Computed values

LDA gives a neutral Mg antisite on the Sb site (Mg<sub>Sb</sub>) (5-fold site) in La<sub>2</sub>MgNi<sub>4</sub>Sb<sub>3</sub> [#115] (30-atom cell, chemical potentials of the pure elements) (remark: doubtful: it includes the strain energy of another functional's geometry) an energy of formation of 2.22 eV.